formula; space group; method; surface energy γ [J m⁻²]
(213̄0) Y₄InN₃ surface; #194; r²SCAN; 1.46